Formula; Case; Method; Remark; Result
N-site-doped GaN (P63mc, [Sn]/([Sn]+[N]) = 6.25%, N_Sn = 2.7×10²¹ cm⁻³); periodically doped with neutral impurities, r2SCAN cell parameters from before doping, excluding SOC; TASK on r²SCAN geometries; not checked against measurements; "theoretical second-lowest majority-spin in-gap impurity band, mean energy above the VBM 1.74 eV; theoretical onset of the second-lowest majority-spin impurity band in the band gap above the VBM 1.45 eV; theoretical upper band edge of the second-lowest majority-spin defect band in the gap, relative to the valence band top 3.07 eV; filling of the second-lowest majority-spin impurity band in the gap 97 %; fraction on the tin atom of the second-lowest majority-spin impurity band in the gap 35 %; fraction of the second-lowest majority-spin in-gap impurity band localized on the neighbors of Sn 24 %"
cubic SiC (3C, F-43m) with 3.12% of the carbon atoms replaced by vanadium (1.5×10²¹ cm⁻³); periodic doping, neutral charge state, lattice vectors held at pristine r2SCAN values, 3m symmetry at the dopant, SOC off; LAK on r²SCAN geometries; "not checked against measurements; the valence band edge is ill-defined"; "theoretical second-lowest majority-spin in-gap impurity band, mean energy above the VBM 1.44 eV; theoretical onset of the second-lowest majority-spin impurity band in the band gap above the VBM 1.15 eV; theoretical upper band edge of the second-lowest majority-spin defect band in the gap, relative to the valence band top 1.60 eV; filling of the second-lowest majority-spin impurity band in the gap 100 %; fraction on the vanadium atom of the second-lowest majority-spin impurity band in the gap 63 %; fraction of the second-lowest majority-spin in-gap impurity band localized on the neighbors of V 7 %"